Computed values

Within HSE06@PBE, the (110) surface plane of magnesium hafnium nitride (MgHfN2) (I-42d) (3.4 Å film) is found to have a computed minimum vertical band gap of 2.359 eV. ordered Ge0.5Si0.5O2 (001) (P21) (7.0 Å film) was studied in DFT-LDA, where its computed minimum vertical band gap equals 3.090 eV.